## GaAl$_{3}$N$_{2}$As$_{2}$ [Cmm2]
HSE results
density of states within about 0.4 eV of the Fermi level: 0.109 states/eV per atom